HSEsol run on SbVO4 (Cmc2_1) finished: calculated band gap = 2.57 eV
HISS run on AgCuSb (P4/nmm), (100) surface, film thickness 12.5 Å finished: density of states within about 0.2 eV of the Fermi level = 0.273 states/eV per atom
HISS run on YAsTe (P4/nmm), neutral Va_As defect, 48 atoms per supercell finished: density of states within about 0.4 eV of the Fermi level = 0.270 states/eV per atom
LMBJ run on aluminium sulfide (Cmc2_1) finished: mean electron effective mass = 0.67 electron masses